Within EAM (force field), Ag2Pt3Cu3 [R-3m] is found to have a G_VRH of 55.19 GPa, an isotropic Young's modulus in the Voigt–Reuss–Hill (VRH) scheme of 149.9 GPa, an elastic constant C11 of 276.1 GPa, an elastic constant C12 of 144.4 GPa, an elastic constant C13 of 116.7 GPa and an elastic constant C33 of 281.1 GPa. Within PET-OMat-S (machine-learned potential), CaPtAl [P-62m] is found to have a G_VRH of 30.52 GPa, an isotropic Young's modulus in the Voigt–Reuss–Hill (VRH) scheme of 81.70 GPa, an elastic constant C11 of 112.9 GPa, an elastic constant C12 of 67.41 GPa, an elastic constant C13 of 66.67 GPa and an elastic constant C33 of 133.6 GPa. Within MACE-MPA-0 (machine-learned potential), Ba3YHf2O9 [P-3m1] is found to have a G_VRH of 56.55 GPa, an isotropic Young's modulus in the Voigt–Reuss–Hill (VRH) scheme of 146.6 GPa, an elastic constant C11 of 195.1 GPa, an elastic constant C12 of 80.52 GPa, an elastic constant C13 of 84.21 GPa and an elastic constant C33 of 193.1 GPa. Rb4Li4SeSTe2 [I4mm] was studied in r²SCAN, where its G_VRH equals 12.71 GPa, its isotropic Young's modulus in the Voigt–Reuss–Hill (VRH) scheme equals 31.94 GPa, its frequency of the highest optical mode at Γ in the computed cell equals 373.8 cm⁻¹, its alloy formation enthalpy from the P4mm parent compounds Rb2Li2SeTe and Rb2Li2STe equals -0.169 meV atom⁻¹, its ν_VRH equals 0.256 and its polycrystalline longitudinal elastic wave velocity vl equals 3.314 km/s. Within GGA-PBEsol, CsCuBi2S4 [Cmcm] is found to have a G_VRH of 21.08 GPa, an isotropic Young's modulus in the Voigt–Reuss–Hill (VRH) scheme of 55.15 GPa and a ν_VRH of 0.308. Within MACE-MPA-0 (machine-learned potential), Ga2Al3BSb2As4 [Cm] is found to have a G_VRH of 28.59 GPa, an isotropic Young's modulus in the Voigt–Reuss–Hill (VRH) scheme of 74.82 GPa, a frequency of the highest optical mode at Γ in the computed cell of 428.5 cm⁻¹, an alloy formation enthalpy from the Cm parent compounds Ga2Al3BAs6 and Ga2Al3BSb6 of 39.32 meV atom⁻¹, a ν_VRH of 0.308 and a Vickers hardness HV from an empirical formula of 4.317 GPa. Sc2ZrNiCu2Ga3 [Amm2] was studied in PET-OMat-S (machine-learned potential) (remark: doubtful: it relaxed to a cell whose proportions differ from the given one's by over 8%), where its G_VRH equals 47.22 GPa, its isotropic Young's modulus in the Voigt–Reuss–Hill (VRH) scheme equals 123.3 GPa, its frequency of the highest optical mode at Γ in the computed cell equals 238.0 cm⁻¹, its ν_VRH equals 0.306, its polycrystalline longitudinal elastic wave velocity vl equals 5.079 km/s and its S-wave velocity of the polycrystalline material equals 2.686 km/s. W5Al6 [Cmmm] was studied in EAM (force field), where its G_VRH equals 42.22 GPa, its isotropic Young's modulus in the Voigt–Reuss–Hill (VRH) scheme equals 115.2 GPa, its frequency of the highest optical mode at Γ in the computed cell equals 306.2 cm⁻¹, its ν_VRH equals 0.365, its polycrystalline longitudinal elastic wave velocity vl equals 4.597 km/s and its S-wave velocity of the polycrystalline material equals 2.122 km/s. Ba4Ru4As3PF4 [I4mm] was studied in PET-MAD-S 1.6 (machine-learned potential), where its G_VRH equals 37.77 GPa, its isotropic Young's modulus in the Voigt–Reuss–Hill (VRH) scheme equals 95.88 GPa, its frequency of the highest optical mode at Γ in the computed cell equals 355.8 cm⁻¹, its alloy formation enthalpy from the P4/nmm parent compounds BaRuPF and BaRuAsF equals -2.292 meV atom⁻¹, its ν_VRH equals 0.269 and its polycrystalline longitudinal elastic wave velocity vl equals 4.273 km/s. Within SevenNet-0 (machine-learned potential), Pd3Sn4 [R-3m] is found to have a G_VRH of 12.43 GPa, an isotropic Young's modulus in the Voigt–Reuss–Hill (VRH) scheme of 35.53 GPa, an elastic constant C11 of 93.09 GPa, an elastic constant C12 of 75.53 GPa, an elastic constant C13 of 77.92 GPa and an elastic constant C33 of 111.3 GPa. Ti4Cu3 [P6/mmm] was studied in EAM (force field), where its G_VRH equals 33.89 GPa, its isotropic Young's modulus in the Voigt–Reuss–Hill (VRH) scheme equals 91.98 GPa, its elastic constant C11 equals 200.5 GPa, its elastic constant C12 equals 88.61 GPa, its elastic constant C13 equals 46.81 GPa and its elastic constant C33 equals 203.5 GPa. CaNi2In2 [C2/m] was studied in PET-OMat-S (machine-learned potential), where its G_VRH equals 23.94 GPa, its isotropic Young's modulus in the Voigt–Reuss–Hill (VRH) scheme equals 63.98 GPa, its ν_VRH equals 0.336, its polycrystalline longitudinal elastic wave velocity vl equals 3.932 km/s, its S-wave velocity of the polycrystalline material equals 1.954 km/s and its Debye temperature from elastic constants equals 238.6 K. Within MACE-MPA-0 (machine-learned potential), Rb6AsBi [P-6m2] is found to have a G_VRH of 3.26 GPa, an isotropic Young's modulus in the Voigt–Reuss–Hill (VRH) scheme of 8.81 GPa, an elastic constant C11 of 14.91 GPa, an elastic constant C12 of 11.33 GPa, an elastic constant C13 of 4.32 GPa and an elastic constant C33 of 20.04 GPa. Ba2SH2 [P-3m1] was studied in WC, where its G_VRH equals 21.94 GPa, its isotropic Young's modulus in the Voigt–Reuss–Hill (VRH) scheme equals 55.65 GPa, its elastic constant C11 equals 67.46 GPa, its elastic constant C12 equals 22.73 GPa, its elastic constant C13 equals 28.10 GPa and its elastic constant C33 equals 67.43 GPa. Within MACE-MPA-0 (machine-learned potential), Ni5Co6 [C2/m] is found to have a G_VRH of 114.8 GPa, an isotropic Young's modulus in the Voigt–Reuss–Hill (VRH) scheme of 293.5 GPa, a frequency of the highest optical mode at Γ in the computed cell of 247.7 cm⁻¹, a ν_VRH of 0.279, a polycrystalline longitudinal elastic wave velocity vl of 6.471 km/s and a S-wave velocity of the polycrystalline material of 3.586 km/s. CaFe2BiO6 [R3] was studied in GGA-PBEsol (remark: doubtful), where its G_VRH equals 66.18 GPa, its isotropic Young's modulus in the Voigt–Reuss–Hill (VRH) scheme equals 172.5 GPa, its elastic constant C11 equals 265.4 GPa, its elastic constant C12 equals 133.6 GPa, its elastic constant C13 equals 88.91 GPa and its elastic constant C33 equals 193.6 GPa. Within EAM (force field), Pt5Pd4 [Immm] is found to have a G_VRH of 64.08 GPa, an isotropic Young's modulus in the Voigt–Reuss–Hill (VRH) scheme of 178.0 GPa, a ν_VRH of 0.389, a polycrystalline longitudinal elastic wave velocity vl of 4.493 km/s, a S-wave velocity of the polycrystalline material of 1.914 km/s and a Debye temperature from elastic constants of 262.5 K. Hf2Ti2N3 [C2/m] was studied in SevenNet-0 (machine-learned potential), where its G_VRH equals 93.47 GPa, its isotropic Young's modulus in the Voigt–Reuss–Hill (VRH) scheme equals 246.4 GPa, its ν_VRH equals 0.318, its polycrystalline longitudinal elastic wave velocity vl equals 6.032 km/s, its S-wave velocity of the polycrystalline material equals 3.115 km/s and its Debye temperature from elastic constants equals 451.2 K. Ti4Mn16AlGa3 [P-43m] was studied in PET-OMat-S (machine-learned potential), where its G_VRH equals 65.02 GPa, its isotropic Young's modulus in the Voigt–Reuss–Hill (VRH) scheme equals 174.2 GPa, its frequency of the highest optical mode at Γ in the computed cell equals 376.4 cm⁻¹, its ν_VRH equals 0.340, its polycrystalline longitudinal elastic wave velocity vl equals 6.055 km/s and its S-wave velocity of the polycrystalline material equals 2.982 km/s. VMoNi12Ga2 [I4/mmm] was studied in PET-OMat-S (machine-learned potential), where its G_VRH equals 91.96 GPa, its isotropic Young's modulus in the Voigt–Reuss–Hill (VRH) scheme equals 238.2 GPa, its elastic constant C11 equals 333.2 GPa, its elastic constant C12 equals 98.33 GPa, its elastic constant C13 equals 152.4 GPa and its elastic constant C33 equals 273.0 GPa. Li2TlAsSe4 [I-42m] was studied in SevenNet-0 (machine-learned potential) (remark: doubtful: it relaxed to a cell whose proportions differ from the given one's by over 8%), where its G_VRH equals 5.45 GPa, its isotropic Young's modulus in the Voigt–Reuss–Hill (VRH) scheme equals 14.85 GPa, its elastic constant C11 equals 31.76 GPa, its elastic constant C12 equals 16.64 GPa, its elastic constant C13 equals 14.66 GPa and its elastic constant C33 equals 17.01 GPa. Within EAM (force field), Cu7Al6 [R-3m] is found to have a G_VRH of 26.46 GPa, an isotropic Young's modulus in the Voigt–Reuss–Hill (VRH) scheme of 73.09 GPa, an elastic constant C11 of 152.8 GPa, an elastic constant C12 of 84.10 GPa, an elastic constant C13 of 73.28 GPa and an elastic constant C33 of 156.4 GPa. Hg3Zn2SeTe4 [Imm2] was studied in GGA-PBEsol, where its G_VRH equals 17.08 GPa, its isotropic Young's modulus in the Voigt–Reuss–Hill (VRH) scheme equals 45.69 GPa, its ν_VRH equals 0.338, its polycrystalline longitudinal elastic wave velocity vl equals 3.112 km/s, its S-wave velocity of the polycrystalline material equals 1.541 km/s and its Debye temperature from elastic constants equals 164.8 K. Y3ScTe8 [C2] was studied in PET-MAD-S 1.6 (machine-learned potential), where its G_VRH equals 19.76 GPa, its isotropic Young's modulus in the Voigt–Reuss–Hill (VRH) scheme equals 50.68 GPa, its frequency of the highest optical mode at Γ in the computed cell equals 185.1 cm⁻¹, its alloy formation enthalpy from the Immm parent compounds ScTe2 and YTe2 equals 7.716 meV atom⁻¹, its ν_VRH equals 0.282 and its polycrystalline longitudinal elastic wave velocity vl equals 3.267 km/s.